formula	case	method	remark	ΔE_elec of reaction [eV]	free energy of reaction, ΔGr, at 200 °C and a partial pressure of 1 bar for each gas [eV]	free energy of reaction, ΔGr, at 300 °C and a partial pressure of 1 bar for each gas [eV]	free energy of reaction, ΔGr, at 400 °C and a partial pressure of 1 bar for each gas [eV]
the reaction Mo((CH3)3CN)2(N(CH3)2)2(g) + NH3(g) → Mo(s) + 5 HCN(g) + 7 CH4(g)	-	r2SCAN+rVV10//rev-vdW-DF2	this method missed its lab check, putting depositions too far uphill	5.93	-2.04	-3.51	-4.96
reaction Ir(acac)(CO)2(g) + 12 O3(g) → Ir(s) + 7 CO2(g) + 3/2 H2(g) + 12 O2(g) + 2 H2O(g)	acac: acetylacetonate	r2SCAN+rVV10//rev-vdW-DF2	this method missed its lab check, putting depositions too far uphill	-46.20	-52.48	-53.76	-55.02